Simulation summary

According to AM05, SnSi2O6 (C2) has a formation energy of -2.14 eV per atom.
According to AM05, Mg4Ni3 (C2/m) has a near-Fermi-level density of states (DOS, window half-width ≈ 0.2 eV) of 0.635 states/eV per atom.
According to LDA, Fe3Co (No. 65) has a near-Fermi-level density of states (DOS, window half-width ≈ 0.2 eV) of 1.016 states/eV per atom, an average Fermi velocity of 2.893 10⁵ m/s, a spin polarization around the Fermi energy of -13.37 % and a highest spin magnetic moment among all atomic sites of 2.419 μ_B.
At the PBEsol level, a neutral Ag vacancy defect in Au2Ag (No. 71) (simulation box of 27 atoms) shows a near-Fermi-level density of states (DOS, window half-width ≈ 0.4 eV) of 0.247 states/eV per atom.
According to PBE, the (11-20) surface of In3Ga2PAs4 (R3m) (6.3 Å film) has a surface energy per unit area of 0.51 J/m^2.
According to revPBE+D3(BJ), a Pb dopant on a Mg site in Mg2InSn (No. 65) (doped with 25% lead) (remark: doubtful: the k-mesh, or the interpolation on it, may be too coarse) has a near-Fermi-level density of states (DOS, window half-width ≈ 0.4 eV) of 0.438 states/eV per atom.
According to r2SCAN, the HfTiC2(10-10) surface (No. 166) (4.6 Å thick) has a theoretical band gap of 0.00 eV.
At the LDA level, a (110)-cut slab of indium(III) antimonide (InSb) (ca. 9 Å thick, outermost antimony exchanged for phosphorus) shows an ionisation energy of 5.05 eV.
According to PET-MAD-S 1.6 (machine-learned potential), the (11-20) surface of MoRu (P-6m2) (9.6 Å film) has a surface energy per unit area of 2.83 J/m^2.
At the r2SCAN level, the β-silicon nitride(0001) surface (5.8 Å thick) shows an ionisation energy of 6.36 eV.
According to PBE, CaGa4O7 (C2/c) has a theoretical width of the largest electronic gap close to EF of 2.503 eV and a theoretical energy gap between occupied and unoccupied states of 2.503 eV.
According to EAM (force field), δ-Pd2Al3 has a volume of 17.7 Å³ per atom.
At the LAK level, Hf3TaTi4Si8 (No. 6) shows a near-Fermi-level density of states (DOS, window half-width ≈ 0.4 eV) of 0.353 states/eV per atom.
At the r2SCAN level, the AgCu2Sn(0 0 1) surface (No. 63) (8.8 Å thick) shows a theoretical band gap of 0.00 eV.
According to PBE+D3(BJ), a freestanding sheet of HfSnSe4 (No. 10) (number of layers: 3) has a workfunction of 5.83 eV.
According to CHGNet 0.3.0 (machine-learned potential), a freestanding sheet of AlGa3Se2S2 has an alloy formation energy referenced to the corresponding Al2SeS and Ga2SeS sheets of 8.587 meV atom⁻¹.
At the HSE06@PBE level, a freestanding sheet of SnGeSeTe (No. 6) (1-layer slab) shows a theoretical band gap of 0.93 eV.
According to AM05, neutral antisite C on the Si sublattice (site 2 of 4) in CSi4 (No. 12) (simulation box of 30 atoms) has a near-Fermi-level density of states (DOS, window half-width ≈ 0.4 eV) of 0.097 states/eV per atom.
According to PET-OMat-S (machine-learned potential), BaSrPb2 (No. 6) has a volume of 40.4 Å³ per atom.
At the revTPSS level, Eu substituting for Ga in GaN (Cmc21) (under -1.2% of biaxial strain in the (11-20) plane, 25% Eu) shows a total spin magnetic moment of the cell of 6 μ_B and a highest spin magnetic moment among all atomic sites of 6.007 μ_B.
At the PBEsol level, Ti3Ni3CdSi2 (No. 38) shows a mean nearest-neighbour (NN) distance of silicon for a coordination number of 12 of 2.693 Å.
According to PET-OMAD-S (machine-learned potential), the La2Bi(1 0 0) surface (No. 139) (9.3 Å thick) has a surface energy per unit area of 0.59 J/m^2.
According to PBE, the ScAlSb2(11-20) surface (No. 160) (4.5 Å thick) (remark: doubtful: the cells may differ in a second way, such as a distortion that only some of them made, so their differences needn't come from the stated change) has a theoretical direct gap Eg,dir of 1.016 eV.
According to PBEsol, the AgSn2(1 1 0) surface (No. 139) (4.6 Å thick) (remark: doubtful) has a near-Fermi-level density of states (DOS, window half-width ≈ 0.2 eV) of 0.352 states/eV per atom.